DFT results

Calculations on the reaction Si-H* + ZrCl4 → Si-ZrCl3* + HCl (ligand exchange on a hydrogen-ended surface) on hydrogen-terminated Si(111) surface with one H atom bonded to each topmost Si (cell area 1.15 nm²) with transition-state theory on HSE06-D3(BJ)//r2SCAN+rVV10 with a CCSD(T) cluster correction (remark: not checked against measurements) yield a log10 of the rate constant (s⁻¹) for reaction from the adsorbed state at 300 °C of -5.4 and a log10 of the rate constant (s⁻¹) for reaction from the adsorbed state at 400 °C of -2.8.

With ωB97M-V//ωB97X-D3(BJ), we obtain for the gas-phase dissociative ionization e⁻ + SiH3(NMe2) → SiH2(NMe2) + H⁺ + 2 e⁻ (remark: not checked against measurements) a thermodynamic threshold (T = 0 K) of 17.24 eV.

With harmonic transition-state theory on rev-vdW-DF2, we obtain for the reaction TiCpCl3* → TiCpCl2* + Cl* on Si-terminated TiSi(210) (axes b < c < a) (remark: this method missed its lab check on barriers) a lg(k_fwd/s⁻¹) at 200 °C of 11.4, a lg(k_fwd/s⁻¹) at 300 °C of 11.6, a lg(k_fwd/s⁻¹) at 400 °C of 11.8, a log₁₀(k_−1/s⁻¹), reverse step, per site with θ = 1 for each reacting adsorbate, T = 300 °C of 6.8 and a log10 of the reactive sticking coefficient at 300 °C of 0.0.

Calculations on a Sc_Si center in α-quartz SiO2 (P3_221) (charge +1, spin 1, about C1 symmetry, nucleus: Sc with 5 O at 1.85 to 2.32 Å, part of the defect, 3.27 Å from the atom with the most spin) with HSE06 (remark: transition-metal guests' couplings missed their lab check; a lower, rearranged state exists) yield an a_iso(⁴⁵Sc) of -8.30 MHz and an anisotropic hyperfine constant b of ⁴⁵Sc (A∥ = a + 2b) of -0.27 MHz.

Calculations on CH2CHCH2 adsorbed on CH3C-precovered Ir(111) with 3.7 CH3C per nm² (supercell area of 1.61 nm²) with r2SCAN+rVV10//rev-vdW-DF2 (remark: the same calculation in rev-vdW-DF2 missed its lab check on clean surfaces) yield a formation energy w.r.t. CH4(g) + H2(g) of 2.06 eV.

Calculations on wurtzite-structure GaN with 16.7% of its cation sites occupied by B (relaxed lattice parameters and positions (zero stress), one Ga40B8N48 SQS, no configurational averaging) with LDA (remark: the same calculation in HSE06 missed its lab check) yield a computed bandgap energy (counting any defect levels) of 2.6 eV.

With transition-state theory on r2SCAN+rVV10, we obtain for a single Mo atom adsorbed on the Cu(110) surface at a biaxial tensile strain of 1.5% (remark: not checked against measurements; the adatom is metastable, as it's lower once it enters or rearranges the surface; only a scale, as the barrier is under 3 kT) a k_hop per path along the easiest direction (T = 400 °C) of 1.1e+11 s⁻¹.

With ωB97M-V//ωB97X-D3(BJ), we obtain for the gas-phase dissociation GaHF2⁺ (rearranged) → GaF2⁺ + H (remark: not checked against measurements) a dissociation energy D_0 of 2.56 eV.

With LDA on PBEsol geometries, we obtain for O atoms dispersed at random in the lattice interstices of Mo (Im-3m) (12.0 defects per 100 lattice sites) a DOS at EF of 0.67 states/(eV atom).

Calculations on cyclo[CH(O)CH2CHCHCHCH]* + * → cyclo[CCHCH2CH(O)CHCH]* + H* over Ru(10-15) with rev-vdW-DF2 yield a dTS(C-H), breaking bond of 1.63 Å, a magnitude of the imaginary frequency at the transition state in the rigid-slab approximation of 895 cm-1, a Q_ads^TS (Bader, net) of -0.93 e and a zero-point energy correction to the forward activation energy of -0.17 eV.

With B2GP-PLYP-D3(BJ)//ωB97X-D3(BJ), we obtain for gaseous Zr(NH2) (name: amidozirconium) (remark: not checked against measurements; a ground state's spin is unsure; spin-contaminated) a vertical IP of 6.02 eV, an AIE of 6.01 eV and an electron affinity E(optimized neutral) − E(optimized anion) of 0.40 eV.

With rev-vdW-DF2, we obtain for CH4(ads) on HfSi(210) (Si-term., b < c < a) a change in zero-point energy upon adsorption of 0.04 eV, a net charge of the adsorbed species by Bader analysis of -0.03 e, a Δφ on adsorption at 1.07 nm² per adsorbate of -0.35 eV and an upper end of the adsorbate's harmonic vibrational spectrum of 3079 cm-1.

Calculations on randomly placed Cu atoms on Ru sites in RuAl (Pm-3m) (2.8 per 100 lattice sites, or 6% of the Ru sites) with LDA on PBEsol geometries yield a DOS at EF of 0.74 states/(eV atom).

With ωB97M-V/C-PCM//B3LYP-D4, we obtain for the aqueous cleavage of the Si-N bond of SiF3-NHSiH3 (a cluster model of silicon nitride) by F⁻ (3 further explicit waters, etchant at 1 mol/L, associative path) (remark: this method missed its lab check; ωB97M-V's Si-N barriers are far below those from measured etch rates) an activation free energy at 25 °C (largest rise from the reactants or any earlier minimum) of 48.4 kJ/mol and a base-10 logarithm of the per-bond Eyring rate in s⁻¹ at 25 °C and an etchant concentration of 1 mol L⁻¹ of 4.3.

With r2SCAN + Boltzmann transport with a constant mean free path, we obtain for KRh2As2 (I4/mmm) (r2SCAN structure) (remark: this method missed its lab check; so anisotropic that a polycrystal's value can lie far from the mean) an ordinary Hall effect (OHE) coefficient in a weak a-axis magnetic field at 295 K (negative for electrons) of -7.32 ×10⁻¹⁰ m³/C, a low-field ordinary Hall coefficient RH at 295 K for B ∥ c of -8.15 ×10⁻¹⁰ m³/C and an orientationally averaged weak-field ordinary Hall coefficient at 295 K of -7.60 ×10⁻¹⁰ m³/C.

With HSE06 on r2SCAN geometries, we obtain for a Zn atom (bonded to 4 O; 3.98 Å from the defect) at interstitial H (charge -1; as a hydroxyl; nearest metals Ga at 2.4 Å, Ga at 2.5 Å, Zn at 2.5 Å, Ga at 2.8 Å and In at 2.8 Å) in amorphous InGaZnO4 (cooled at 3 K/ps) (remark: such values missed their lab check; a learned potential made the glass; the structure isn't a minimum in HSE06; metals trap two of the electrons, and in HSE06 such forms are almost never as stable as charge +1; includes a lasting rearrangement of the glass) a C_Q(⁶⁷Zn) of -28.1 MHz.